Computed values

We ran hybrid DFT (HSE06) on the (010) surface of RuCo₂Ni₂Al₅ intermetallic [Amm2] (8.0-Å-thick slab) and found that its net spin moment is 0.3 Bohr magnetons per atom. We ran DFT (PBEsol) on PtCoNi6 [Pmm2] and found that its net spin moment is 0.7 Bohr magnetons per atom. When a film, in (111) orientation, of manganese antimonide (Mn₃Sb) (≈9-Å-thick layer) is calculated with hybrid DFT (HSE06), the net spin moment is 2.8 Bohr magnetons per atom. We ran HISS on the (100) surface of K2CuVSe4 [Fddd] (4.2 Å film) and found that its net spin moment is 0.2 Bohr magnetons per atom. When BaFe₂P₂O₈ [R3̄] is calculated with hybrid DFT (HSE06), the net spin moment is 0.6 Bohr magnetons per atom. When the (0001) surface of Ti₂Pd₂Sn intermetallic [R3̄m] (14.2-Å-thick slab) is calculated with WC, the net spin moment is 0.2 Bohr magnetons per atom. We ran DFT (r2SCAN) on the (010) surface of V2HfMoO8 [Cmm2] (10.0 Å film) and found that its net spin moment is 0.3 Bohr magnetons per atom. We ran r2SCAN+rVV10+SOC on MnPtSe₂S₂ [P2/m] (remark: not the ground state) and found that its net spin moment is 0.5 Bohr magnetons per atom. When erbium nickel silicide (ErNi₃Si₂) [P6/mmm] is calculated with DFT (PBEsol), the net spin moment is 0.4 Bohr magnetons per atom. We ran DFT (LDA) on MnFeSe₂F₂ [Pm] and found that its net spin moment is 1.1 Bohr magnetons per atom. We ran MS1 on Fe₄Pd₅ intermetallic [I4/mmm] and found that its net spin moment is 1.6 Bohr magnetons per atom. We ran TASK on the (110) surface of MnAl₄ intermetallic [I4/m] (8.8-Å-thick slab) and found that its net spin moment is 0.7 Bohr magnetons per atom.